DFT results

formula, case, functional, remark, lower limit of log_10[R_uptake(Cu(111))/R_uptake(SiOCH)] at 250 °C, lower limit of log_10[R_uptake(Cu(111))/R_uptake(SiOCH)] at 350 °C, "upper bound on log10 of the uptake-rate ratio, Cu(111) to SiOCH, at 250 °C"
bare Cu(111) against SiOCH (modelled by methylated amorphous SiO₂ with 2.8 Si-CH₃ and 1.4 OH per nm²), "initial uptake of Co(CO)3(NO) with no inhibitor, precursor pressure at the surface 10 Pa", transition-state theory on r2SCAN+rVV10 (no better than guessing on published processes), "this method missed its lab check on sticking probabilities; first steps on ideal surfaces, not a film's selectivity; one patch of a glass that a learned potential made; the limits are for a further step that takes 1 s or no time; the slab may have a lower form; this approach missed its lab check on selectivity", 12.8, 10.1, 14.1